Calculated properties

Ru(0001) with adsorbed CH2C(CH)OH was studied in rev-vdW-DF2 (remark: this method missed its lab check), where its formation energy relative to CH4(g), H2O(g) and H2(g) equals 2.42 eV. Within HISS, the N-for-O substitution in amorphous In-Ga oxide with 1 In to every 1 Ga (relative to half a molecule each of N2 and O2, electron chemical potential at the CBM, O site with original nearest neighbours Ga at 1.90, 1.92 Å and In at 2.24 Å) (remark: a learned potential made the glass; not checked against measurements, and a related check on crystals missed; one site in one model; may include the glass's own relaxation; includes a lasting rearrangement of the glass) is found to have a formation energy of the defect in the +1 charge state of 5.26 eV. substitutional N at the O site in low-density amorphous InGaZnO4 (ρ = 5.53 g/cm³) (relative to half a molecule each of N2 and O2, electron chemical potential at the CBM, O site with original nearest neighbours Ga at 1.81, 1.90 Å and In at 2.14 Å) was studied in r2SCAN (remark: a learned potential made the glass; not checked against measurements, and a related check on crystals missed; one site in one model), where its formation energy of the defect in the +1 charge state equals 5.86 eV and its formation energy of the defect in the -1 charge state equals 4.25 eV. Within HSE06, interstitial O in amorphous In-Ga oxide (In:Ga = 3:1) (at a site where it rests at charge 0 as a peroxide ion, with O bonded to In at 2.18 Å, In at 2.20 Å, In at 2.37 Å, and O bonded to Ga at 2.14 Å, In at 2.19 Å, Fermi level at the conduction band minimum, against ½O2) (remark: a learned potential made the glass; not checked against measurements, and a related check on crystals missed; a single hole may be bound too weakly; one site in one model) is found to have a formation energy of the defect in the -1 charge state of 1.32 eV. Within RPBE//rev-vdW-DF2, cyclo[CCCHCH(O)CHCH] adsorbed on Mo(110) (remark: the same calculation in rev-vdW-DF2 missed its lab check; some starts fell apart, so it may be short-lived) is found to have a formation energy relative to H2O(g), CH4(g) and H2(g) of 7.31 eV. Co/Si-terminated CoSi2(110) with adsorbed SiHF2 was studied in rev-vdW-DF2 (remark: this method missed its lab check), where its formation energy relative to HF(g), SiH4(g) and H2(g) equals -3.35 eV. Within rev-vdW-DF2, the cyclo[C(CHC)CCHCHCH] surface species on iridium (111) (remark: this method missed its lab check) is found to have a formation energy w.r.t. CH4(g) + H2(g) of 7.14 eV. Within r2SCAN+rVV10//rev-vdW-DF2, the cyclo[C(CH2CH3)(O)CHCHCHCH] surface species on rhodium (211) (remark: the same calculation in rev-vdW-DF2 missed its lab check; the slab's lower magnetic state isn't used) is found to have a formation energy relative to CH4(g), H2O(g) and H2(g) of 6.08 eV. CC(O)CHC(CF2)O adsorbed on Cu(111) was studied in r2SCAN+rVV10//rev-vdW-DF2 (remark: the same calculation in rev-vdW-DF2 missed its lab check), where its formation energy with CH4(g), H2O(g), HF(g) and H2(g) as reference species equals 11.11 eV. CoO(iPr-amd) adsorbed on Co(0001) (iPr-amd: N,N'-diisopropylacetamidinate) was studied in r2SCAN+rVV10//rev-vdW-DF2 (remark: the same calculation in rev-vdW-DF2 missed its lab check), where its formation energy E_f with respect to solid cobalt and gaseous CH4, NH3, H2O and H2 equals 5.96 eV. Within HSE06, a-In-Ga-Zn-O (In:Ga:Zn = 1:1:2) containing an O_i defect (at a site where it rests at charge 0 as a peroxide ion, with O bonded to Ga at 2.13 Å, Zn at 2.16 Å, In at 2.22 Å, and O bonded to Ga at 1.91 Å, Zn at 2.10 Å, Zn at 2.11 Å, Fermi level at the conduction band minimum, against ½O2) (remark: a learned potential made the glass; not checked against measurements, and a related check on crystals missed; one site in one model; includes a lasting rearrangement of the glass) is found to have a formation energy of the defect in the -2 charge state of -0.56 eV. Within RPBE//rev-vdW-DF2, SiHCl2 coadsorbed with a pre-existing CH3CH(CH3)O adlayer (4.4 per nm²) on Si-terminated C54-TiSi2(111) (A = 1.36 nm²) (remark: the same calculation in rev-vdW-DF2 missed its lab check on clean surfaces; the surface itself rearranges; the layer rearranges into a higher form than its reference, and a lower one may exist; an adsorbed state may be short-lived; the layer has a lower arrangement that the search missed; the search may have missed a lower arrangement of the layer) is found to have a formation energy relative to HCl(g), SiH4(g) and H2(g) of 0.48 eV and a change in E_ads with respect to the pristine surface (positive = less strongly bound) of 1.86 eV.